formula & symmetry & case & theory & density of states within about 0.2 eV of the Fermi energy [states/eV per atom] \\
\hline
cubic Cu₃AsS₄ & P4̄3m, No. 215 & -2.4% (001) biaxial strain & HSEsol & 0.092 \\